crystal	system	method	remark	initial-state Bader charge of Ir (no core hole) [e]	Bader charge on Ir in the core-hole state, including the charge of the hole [e]	CLS_max − CLS_min for Ir 4f7/2 over like atoms (initial state) [eV]
(111) surface of iridium with 25% of its fcc hollows occupied by oxygen in a 2×2 superstructure	surface Ir atom (bonded to 9 Ir, and to Cl of the adsorbate; 1.2 Å below the adsorbate-free surface's top heavy atom; one of 2 alike) beside intact adsorbed MoO2Cl2, adsorbate coverage of 0.98 per nm²	r2SCAN on r2SCAN+rVV10 geometries	a bond of the surface opens	0.08	-0.08	0.23